2H-tin disulfide, under 1 GPa pressure by PBE+D3(BJ) -> lattice constant a 3.655 Å, lattice constant c 5.642 Å, density 4.651 g/cm³, mean distance to the nearest neighbour 2.576 Å, shortest distance from Sn to its first shell of neighbours 2.576 Å, longest distance from Sn to its first shell of neighbours 2.576 Å; vs measured: SnS2 (P-3m1) at ambient pressure: density = 4.5 g/cm³ (288 to 298 K); SnS2 (hexagonal, P-3m1) at ambient pressure: a = 3.65, c = 5.88 Å